DFT results

Formula; Space group; Theory; Result
Tl2FeSnCl6; P-1, No. 2; r2SCAN+U+rVV10; "hole eff. mass (5° from [110]) 0.82 mₑ; hole eff. mass (10° from [1−10]) 2.0 mₑ; hole effective mass at 9 degrees from the direction perpendicular to the ab plane 8.1 mₑ"
Mn2SiF8; C2/m; r2SCAN+U; hole effective mass along [001] 4.5 mₑ
Sr3B2N4; Immm, No. 71; r2SCAN; "hole mass along the b-axis 0.60 mₑ; hole effective mass along [001] 1.9 mₑ; hole mass along the a-axis 2.2 mₑ"
Na3Ni(AsO4)(CO3); P21/m; r2SCAN+U; "m_h at 24° to the (100) plane normal 8.5 mₑ; hole eff. mass (5° from [10−1]) 26 mₑ"
Sr2PtSbO6; C2/m; r2SCAN; "hole effective mass along [001] 1.6 mₑ; hole mass along the b-axis 2.4 mₑ; m_h* (⊥ bc plane) 24 mₑ"
Cs2FeCuH6; P-3m1, No. 164; r2SCAN; hole effective mass along [001] 2.5 mₑ
PuBO3; P21/m; r2SCAN; "hole mass along the b-axis 8.4 mₑ; hole effective mass along [001] 42 mₑ"
LiPbAuS2; P2/c, No. 13; r2SCAN; "hole eff. mass (10° from [10−1]) 0.33 mₑ; hole mass along the b-axis 0.76 mₑ; hole eff. mass (7° from [101]) 0.87 mₑ"
Ba2AgO2Br; R-3m, No. 166; r2SCAN+rVV10; "effective mass of holes in the a–b plane 5.0 mₑ; hole effective mass along [001] 14 mₑ"
CsK2SbF6; R3, No. 146; r2SCAN; "effective mass of holes in the a–b plane 24 mₑ; hole effective mass along [001] 12 mₑ"
SmP3O9; C2221, No. 20; r2SCAN; "hole mass along the b-axis 1.8 mₑ; hole mass along the a-axis 3.1 mₑ"
K2Cr2US6; C2/m, No. 12; r2SCAN; "hole mass along the a-axis 2.0 mₑ; hole mass along the b-axis 31 mₑ"
Li2AgP4O12; P-1; r2SCAN; hole eff. mass (19° from [101]) 22 mₑ
τ-Zr(HPO4)2; -; r2SCAN; "effective mass of holes in the a–b plane 45 mₑ; hole effective mass along [001] 1.7 mₑ"
K2AcSbTe4; P2/m; r2SCAN+rVV10; "m* of holes at 5° from the a-axis 0.47 mₑ; hole mass along the b-axis 1.6 mₑ; hole effective mass at 5 degrees from the direction perpendicular to the ab plane 3.1 mₑ"
SmTb2YN4; P2/m, No. 10; r2SCAN; "hole mass along the b-axis 0.46 mₑ; hole effective mass along [101] 0.47 mₑ; hole effective mass along [10−1] 0.54 mₑ"